Computed values

We ran HSE06 ΔSCF on r2SCAN geometries on the N_O–F_O complex in rutile SnO2 in P42/mnm, tetragonal (charge 0, atom: N with 3 Sn at 2.00 to 2.03 Å, part of the defect) (remark: such values missed their lab check) and found that its core-level N 1s binding-energy shift (relative to N on O's site at charge -1) is 0.80 eV.
We ran scalar-relativistic r2SCAN on an isolated pair of neutral Au and Tl atoms (lowest electronic state found, positive if the Tl end is positive) and found that its dipole moment (1 Å apart) is 0.23 D, its dipole moment (1.1 Å apart) is -0.14 D, its dipole moment (1.2 Å apart) is 0.50 D, its dipole moment (1.3 Å apart) is 0.52 D, its dipole moment (1.4 Å apart) is 0.66 D and its dipole moment (1.5 Å apart) is 0.70 D.
When Nb-substituted 2H-MoSe2 (P63/mmc, 4.17% of Mo replaced, N_Nb = 6.7×10²⁰ cm⁻³) (bulk layered crystal, periodic array of neutral dopants, at the undoped r2SCAN+rVV10 lattice) is calculated with r2SCAN+rVV10 (remark: not checked against measurements; rough, as the carriers share unlike valleys), the mean linear lattice strain if the cell were freed is -0.024 %, the lattice strain along c if the cell were freed is -0.731 %, the lattice strain perpendicular to c if the cell were freed is 0.330 %, the linear lattice strain per dopant density is -0.36 Å³ and the computed change in the band gap from the dopants' lattice strain alone is -0.042 eV.
We ran harmonic transition-state theory on rev-vdW-DF2 on the elementary step H2O(ads) + Cl(ads) → HCl(ads) + OH(ads) on C54-TiSi2(111) with Si termination (remark: this method missed its lab check on barriers) and found that its log10 of the forward rate constant in s⁻¹ (200 °C, per site at unit coverages) is 9.6, its log10 of the forward rate constant in s⁻¹ (300 °C, per site at unit coverages) is 10.0, its log10 of the forward rate constant in s⁻¹ (400 °C, per site at unit coverages) is 10.3 and its log10 of the backward rate constant in s⁻¹ (300 °C, per site at unit coverages) is 11.2.
When S on N's site next to interstitial N in wurtzite AlN in P63mc (charge 0, atom: N with 1 S at 1.67 Å and 3 Al at 1.80 to 2.10 Å, 1.7 Å from the defect) is calculated with r2SCAN ΔSCF (remark: such values missed their lab check), the initial-state part of the N 1s shift (relative to the perfect crystal) is -0.13 eV.
When GeCl4 + Zn(C2H5)2 → GeCl3CH2CH3 + Zn(C2H5)Cl (gas-phase ligand exchange) is calculated with PBE0-D3(BJ)//ωB97X-D3(BJ) (remark: not checked against measurements), the reaction enthalpy at 298 K is -125.4 kJ/mol.
We ran PBE0-D3(BJ) on the gas-phase reaction SeMe(NCO) → SeMe + NCO (remark: not checked against measurements) and found that its bond dissociation enthalpy at 298 K is 257.1 kJ/mol and its reaction entropy at 298 K and 1 bar is 147 J/(mol K).
We ran r2SCAN+rVV10 on the reaction SiH4(g) → SiH3* + H* (dissociative adsorption) at two bonded surface atoms (bare Si and bare Si) on H-terminated Si(110) except at the reaction site (1.25 nm² cell) and found that its zero-point correction to the activation barrier (from the adsorbed state) is -0.01 eV, its zero-point correction to the transition-state energy (relative to the separated reactants) is 0.04 eV, its zero-point correction to the adsorption energy before reaction is 0.05 eV and its zero-point correction to the reaction energy (from the separated reactants to the product) is 0.07 eV.
We ran PBE0-D3(BJ)//ωB97X-D3(BJ) on the electron-induced dipolar dissociation of gaseous Ge(NH2)3 into Ge(NH2)2⁺ and NH2⁻ (remark: not checked against measurements) and found that its thermochemical threshold energy at 0 K is 9.50 eV.
We ran r2SCAN-D4//ωB97X-D3(BJ) on the gas-phase dissociative electron attachment e⁻ + CoMe2 → CoMe⁻ + CH3 (remark: not checked against measurements; a ground state's spin is unsure) and found that its thermochemical threshold energy at 0 K is 1.23 eV.
When Mo on Hf's site in HfSiO4 in I41/amd (with the pure elements as reservoirs) is calculated with rev-vdW-DF2 with HSE06 band edges (remark: not checked against measurements), the formation energy with Fermi level in mid gap is 7.07 eV and the most stable charge with Fermi level in mid gap is 0.00 e.
We ran r2SCAN+rVV10//rev-vdW-DF2 on SiHCl(ads) → SiCl(ads) + H(ads) on Si-terminated RhSi(011) (MnP type, axes b < a < c) (remark: the same calculation in rev-vdW-DF2 missed its lab check) and found that its activation barrier from the adsorbed reactant is 0.53 eV.
We ran PBE0-D3(BJ) on gaseous AuCl(CNMe) (CNMe: methyl isocyanide) and found that its dipole moment is 9.58 D, its HOMO energy is -7.33 eV, its computed HOMO-LUMO gap is 6.19 eV, its zero-point energy is 128.8 kJ/mol, its standard entropy at 298 K is 343 J/(mol K) and its harmonic wavenumber of the strongest infrared band is 2341 cm-1.
We ran HSE06 on r2SCAN+rVV10 geometries on 6.25 cat.% Sn-doped tetragonal HfO2 (P42/nmc) with 3.12% uncompensated O vacancies per O site (stress-free, one quasi-random Hf30Sn2O62 cell) (remark: not checked against measurements) and found that its computed band gap (counting any defect levels) is 4.0 eV.
When the gas-phase ion-pair formation e⁻ + ZnI2 → ZnI⁺ + I⁻ + e⁻ is calculated with B2GP-PLYP-D3(BJ)//ωB97X-D3(BJ) (remark: not checked against measurements), the thermochemical threshold energy at 0 K is 8.52 eV.
We ran r2SCAN+rVV10 with HSE06 band edges + a hydrogenic model with r2SCAN's band mass on an Al_i center in rhombohedral MoS2 (remark: a lower state may be missing) and found that its transition level above valence band (+1/0) is 1.35 eV and its transition level below conduction band (+1/0) is 0.08 eV.